Calculated properties

SevenNet-l3i5 (machine-learned potential) gives the (010) facet of La3LuO6 [Cm] (3.8 Å thick film) a surface energy of 0.69 J/m2.
SevenNet-l3i5 (machine-learned potential) predicts that the (001) facet of rock-salt HfN [Fm-3m] (11.3 Å thick film) has a surface energy of 1.46 J/m2.
PBEsol predicts that the (100) facet of CaBe2Ge2-type ThNi2P2 (10.2 Å thick film) has a surface energy of 1.44 J/m2.
PBE predicts that the (10-10) facet of AuAgSn2 [P-3m1] (11.2 Å thick film) (remark: doubtful: it includes the strain energy of another functional's geometry) has a surface energy of 0.66 J/m2.
vdW-DF2 predicts that the (110) facet of rock-salt PbTe (9.2 Å thick film) (remark: doubtful: it includes the strain energy of another functional's geometry) has a surface energy of 0.23 J/m2.
r2SCAN gives the (100) facet of TiCoSi [Pnma] (12.2 Å thick film) (remark: doubtful: it includes the strain energy of another functional's geometry) a surface energy of 2.80 J/m2.
WC gives the (11-20) surface of InGaBi2 [R-3m] (8.5 Å film) a surface energy of 0.48 J/m2.
PBEsol predicts that the (11-20) facet of CSi3 [R3m] (6.6 Å thick film) has a surface energy of 1.13 J/m2.
PBEsol gives the (100) facet of HfZrN [Pmn21] (6.5 Å thick film) a surface energy of 2.53 J/m2.
rev-vdW-DF2 predicts that the (010) facet of γ-Y2Si2O7 [P21/c] (5.4 Å thick film) (remark: doubtful: it includes the strain energy of another functional's geometry) has a surface energy of 1.28 J/m2.
rev-vdW-DF2 predicts that the (010) facet of CoWP [Pnma] (5.6 Å thick film) (remark: doubtful: it includes the strain energy of another functional's geometry) has a surface energy of 2.84 J/m2.
r2SCAN predicts that the (110) facet of thortveitite-type Sc2Si2O7 (15.2 Å thick film) (remark: doubtful: it includes the strain energy of another functional's geometry) has a surface energy of 1.04 J/m2.
SevenNet-l3i5 (machine-learned potential) predicts that the (11-20) facet of Cu2InScO4 [P-3m1] (6.5 Å thick film) has a surface energy of 0.79 J/m2.
PBEsol gives the (001) surface of WGe2 [I4/mmm] (12.3 Å film) a surface energy of 1.83 J/m2.
EAM (force field) predicts that the (10-10) surface of 4H-Cu [P63/mmc] (4.5 Å film) has a surface energy of 1.58 J/m2. Measurements on Cu (Fm-3m) find a mean surface energy of 1.725 J/m².
PBE gives the (010) surface of GeSi4C [Cm] (5.4 Å film) a surface energy of 1.17 J/m2.